Computed values

Within DFT-PBE, a V$_\text{S}^{0}$ center in 2H-zinc sulfide (supercell of 36 atoms) is found to have a mean outward shift of the defect site's first shell of neighbours of -0.234 Å and a largest shift of a host atom of 0.560 Å. A neutral As vacancy in nickeline (NiAs) (P63/mmc) (32-atom cell) was studied in DFT-PBE, where its mean outward shift of the defect site's first shell of neighbours equals 0.153 Å and its largest shift of a host atom equals 0.161 Å.